DFT results

According to r²SCAN+rVV10//rev-vdW-DF2, decomposition of adsorbed Al(CH3)2I to adsorbed Al(CH3)I and adsorbed CH3 on the Mo(110) surface (remark: the same calculation in rev-vdW-DF2 missed its lab check; no saddle was found on the path; a reactant or product has no intact minimum; further bonds break past the saddle) has an energy of the proposed path's top relative to the gas-phase reactant of -0.97 eV.
At the DFT-r2SCAN level, the Pt_Si–C_Si pair in c-Si (charge 0, C3v symmetry, local vibrational mode: the highest of 2, 2-fold degenerate) shows a harmonic wavenumber of 629 cm-1, a harmonic wavenumber (64-site cell, one k-point) of 669 cm-1 and a harmonic wavenumber (¹³C in place of ¹²C at the defect's C) of 611 cm-1.
According to LAK on r²SCAN geometries, an O atom (bonded to 1 In and 2 Ga; 3.14 Å from the defect) at an O vacancy (charge +2; the missing O was bonded to 3 In and 1 Ga; nearest metals Ga at 2.1 Å, In at 2.3 Å, In at 2.4 Å, In at 2.5 Å and Zn at 3.1 Å) in InGaZnO4 with an amorphous structure (remark: such values missed their lab check; a learned potential made the glass; includes a lasting rearrangement of the glass) has a quadrupole coupling C_Q of ¹⁷O of 4.69 MHz.
At the optB88-vdW//rev-vdW-DF2 level, Al(CH3)2/Cu(111) (remark: the same calculation in rev-vdW-DF2 missed its lab check) shows a formation energy (against Al(s), CH4(g) and H2(g)) of 0.27 eV.
According to r²SCAN+rVV10, a zero-bias junction of w-Al0.67Sc0.33N(0001) with Ti-terminated TiN(111) on both sides (8 cation planes thick, ordered alloy with zigzag chains of the rarer cation, rock-salt TiN strained to fit the film, abrupt single-domain model, with 1/3 N removed for each outermost cation at its top interface, polarized toward the top interface, planes counted from the interface that the polarization points away from) (remark: not checked against measurements; the electrode is strained by up to 5.6%) has a density of states at the Fermi level in cation plane 7 of 0.016 per eV per cation and a density of states at the Fermi level in cation plane 8 of 0.037 per eV per cation.
At the PBE0-D3(BJ) on r²SCAN+rVV10 geometries level, the reaction Si-C + HF → Si-F + H-C of one molecule with one Si-C bond in a-SiOC (9 at.% C, H-free, Si42C10O64 supercell) (for a single site chosen for its low-energy transition state, bond length 2.05 Å, the Si under attack bound to 2 O and 2 C and the departing C to 4 Si, Si–C–Si angles to the bond 100°, 101° and 113°) (remark: barely checked against measurements; the glass is a bond-switching model; probably about 0.2 eV too low, to judge by coupled cluster on molecules) shows a transition-state energy (relative to the free gas and the empty glass) of 1.03 eV and an activation barrier (from the molecule's lowest state beside the bond) of 1.38 eV.
At the r²SCAN+rVV10 level, fluorinated monoclinic HfO2(001), with 7.6 bridging F per nm², after adsorbing 7.6 HF per nm² (surface unit cell of 1.05 nm²) (remark: a rebuilt layer, which a real surface needn't reach; the starting surface has a lower form) shows a mean Bader charge before the modification (surface Hf bonded to 1 F of the added atoms) of 2.76 e, a mean Bader charge after the modification (surface Hf bonded to 1 F of the added atoms) of 2.81 e, a mean length of the intact back bonds to F, O before the modification (surface Hf bonded to 1 F of the added atoms) of 2.138 Å and a mean length of the intact back bonds to F, O after the modification (surface Hf bonded to 1 F of the added atoms) of 2.165 Å.
At the rev-vdW-DF2 level, Ru(tmm)(CO)3 adsorbed on Ru(0001) precovered with 10.1 O per nm² (1.59 nm² cell, tmm: trimethylenemethane) (remark: this method missed its lab check on clean surfaces; an adsorbed state may be short-lived) shows a change in adsorption energy from the clean surface (positive if weaker) of 1.95 eV.
According to ωB97M-V//ωB97X-D3(BJ), the gas-phase dissociative ionization e⁻ + MoO2(Me-amd)2 → MoO(Me-amd)2⁺ + O + 2 e⁻ (Me-amd: N,N'-dimethylacetamidinato) (remark: not checked against measurements) has a thermochemical threshold energy at 0 K of 10.55 eV.
At the rev-vdW-DF2 level, the reaction Si2H6* → 2 SiH3* on Si-terminated tetragonal MoSi2(112) precovered with 7.3 O per nm² (1.24 nm² cell) (remark: this method missed its lab check on clean surfaces' barriers; the layer has a lower arrangement that the search missed; the surface itself rearranges; counts from the reactant's rearranged layer; may include a further rebuilding of the surface; DFT didn't follow the whole path) shows an energy of the transition state less that on the clean surface, both relative to the gas of -0.22 eV.
According to r²SCAN+rVV10, trisilylamine adsorbed on bare Rh(111) (coverage 1.01 per nm², reacted: split into Si3NH3 (on Rh) and 6 × H (on Rh), 6 Si-H bonds opened) has a net Bader charge on the adsorbate's original atoms of 1.47 e and a work function change on adsorption of -0.36 eV.
According to TASK on r²SCAN geometries, SnO2:Nb (P42/mnm, 2.08% of Sn sites, [Nb] = 5.7×10²⁰ cm⁻³) (periodic neutral impurities, r2SCAN lattice of the undoped host, spin-orbit coupling neglected) (remark: the same calculation in HSE06 missed its lab check; dopant states pin the Fermi level, so the carrier count is an estimate) has a Fermi level above the valence band edge of 3.373 eV, a rise of the absorption edge of 0.824 eV, an optical effective mass of the electrons of 0.344 m_e and a unscreened plasma energy of 1.27 eV.
At the harmonic transition-state theory on RPBE//rev-vdW-DF2 level, the reaction Sc(Me-amd)3* → Sc(CH3NC(CH3)NCH2)(Me-amd)2* + H* on Al/Sc-terminated Al3Sc(111) (Me-amd: N,N'-dimethylacetamidinate) shows a log10 of the backward rate constant in s⁻¹ (300 °C, per site at unit coverages) of 3.9 and a log10 of the reaction probability per collision from the gas (300 °C) of -21.9.
At the scalar-relativistic PBE0 level, the Kr + Cs system (two neutral atoms in free space) (lowest-lying state found, measured from the free-atom dissociation limit) (remark: not checked against measurements) shows an interaction energy (1.3 Å apart) of 93.23 eV, an interaction energy (1.4 Å apart) of 67.95 eV, an interaction energy (1.5 Å apart) of 50.05 eV, an interaction energy (1.6 Å apart) of 36.87 eV, an interaction energy (1.8 Å apart) of 20.23 eV and an interaction energy (2 Å apart) of 11.12 eV.
At the r²SCAN ΔSCF level, Ge on Al's site next to O on N's site in wurtzite AlN (P63mc) (charge 0, atom: Ge with 3 N at 1.99 Å, part of the defect) (remark: such values missed their lab check) shows a core-level Ge 2p binding-energy shift (relative to Ge on Al's site at charge +1) of -2.11 eV, an initial-state part of the Ge 2p shift (relative to Ge on Al's site at charge +1) of -1.90 eV and a final-state (screening) part of the Ge 2p shift (relative to Ge on Al's site at charge +1) of -0.21 eV.
According to DFT-r2SCAN, a W_Ga center in hexagonal GaN (minimum-energy configuration at every charge state) (remark: not checked against measurements) has a relaxation volume (charge +2, Fermi level at the valence band top) of 6.5 Å³, a relaxation volume (charge +2, Fermi level at the conduction band bottom) of 18.0 Å³, a slope of the formation energy with tensile biaxial strain in the (001) plane (charge +2, Fermi level at the valence band top) of -209 meV/%, a slope of the formation energy with tensile strain under uniaxial stress along [100] (charge +2, Fermi level at the valence band top, minimum over orientations) of -85 meV/% and a slope of the formation energy with tensile strain under uniaxial stress along [100] (charge +2, Fermi level at the valence band top, maximum over orientations) of -64 meV/%.
According to DFT-HSE06, the H_i–Hf_Si pair in quartz (SiO2) (P3221) (M_tot = 1 μ_B at q = 0, M_tot = 0 μ_B at q = -1, metastable state at q = -1) (remark: one charge is never the lowest (negative U); one vibration describes it poorly; such barriers missed their lab check, and real ones can be far lower) has a classical capture barrier from the configuration-coordinate curves (electron capture at charge 0) of 0.42 eV, a Marcus capture barrier (electron capture at charge 0) of 0.23 eV and a Marcus capture barrier (hole capture at charge -1) of 0.70 eV.
At the r²SCAN+rVV10 level, a shorted capacitor of wurtzite ZnO (0001) between Si-ended CoSi2(111) electrodes (8 cation planes thick, fluorite-type CoSi2 strained to fit the film, abrupt single-domain model) (remark: not checked against measurements; an electrode reconstructed) shows an out-of-plane strain in the film's middle (relative to the bulk at the same in-plane lattice) of 0.3 %.
At the ωB97M(2) with measured sublimation enthalpies and rev-vdW-DF2's formation energy of the solid level, the reaction 11 AlH3(N(CH3)3)(g) + RuF5(g) → RuAl6(s) + 5 AlF(g) + 11 N(CH3)3(g) + 33/2 H2(g) (remark: the same calculation in ωB97M-V missed its lab check) shows a reaction enthalpy at 298 K of -5.78 eV.
According to r²SCAN-D4//PBE0-D3(BJ), the gas-phase reaction SiCl3CH3 → SiCl2CH3 + Cl (remark: not checked against measurements) has a reaction enthalpy at 298 K of 455.7 kJ/mol.
According to r²SCAN+rVV10, a Si atom (in Br3Si; bonded to 3 Br, and to Si of the surface) of reacted SiBr4 (split into Br3Si (on Ni and Si) and Br (on Si)) on pristine NiSi(010) in the Pnma setting with b as the smallest lattice parameter (adsorbed at an areal density of 0.89/nm²) (remark: the thin slab distorts; the surface is metastable, as it has a lower form; other products may be lower) has a shortest bond length Si-Br of 2.21 Å, a longest bond length Si-Br of 2.32 Å, a bond length Si-Si (to the surface) of 2.33 Å and a height above the adsorbate-free surface's top heavy atom of 2.4 Å.
According to HSE06 on r²SCAN+rVV10 geometries, bulk orthorhombic Pca2_1 Hf0.5Zr0.5O2 (ordered alloy, at +2% biaxial strain in its (001) plane) (remark: not checked against measurements) has a calculated band gap of 5.71 eV.
At the r²SCAN-D4/SMD//B3LYP-D4 level, the aqueous cleavage of the In-P bond of InCl2(H2O)-PH2 (a cluster model of InP) by acid hydrolysis with H3O⁺ (3 further explicit waters, etchant at 1 mol/L, hydrolysis) (remark: this method missed its lab check; the metal has fewer neighbors than in many solids, so may react far more easily than its film; the metal may hold too few waters; ωB97M-V's barriers on metals are below measured ones) shows a Gibbs energy barrier at 25 °C (largest rise from the reactants or any minimum reached first) of 61.8 kJ/mol and a log10 of the Eyring rate per bond in s⁻¹ (25 °C, 1 mol/L of etchant) of 2.0.
According to r²SCAN+rVV10, the reaction Ru(EtCp)(dmpd) → Ru(dmpd)* + EtCp* (Ru(EtCp)(dmpd) = (2,4-dimethylpentadienyl)(ethylcyclopentadienyl)ruthenium) at a full inhibitor layer of pyridine (bound by pyridine → C5H4N* + ½ H2; 4.5 per nm²), less one molecule per cell, on clean (100)-oriented TiN surface (1.78 nm² surface unit cell) (remark: not checked against measurements; from a constrained structure, not a true saddle) has a transition-state energy (relative to the separated reactants) of 5.63 eV and a shift of the transition-state energy by the inhibitor (inhibited less uninhibited surface, each at its best site) of 5.36 eV.